First-principles data

| formula | system | functional | remark | ground-state partial charge on Al from Bader analysis [e] | Bader charge on Al in the core-hole state, including the charge of the hole [e] |
|---|---|---|---|---|---|
| bare (0001) surface of α-Al2O3 | surface Al atom (bonded to 3 O, and to Cl of the adsorbate; 0.3 Å above the adsorbate-free surface's top heavy atom) beside reacted SiMeCl3 (split into CH3Cl2Si (on Al and O) and Cl (on Al)), θ = 0.73 nm⁻² | r²SCAN on r²SCAN+rVV10 geometries | other products may be lower | 2.46 | 2.88 |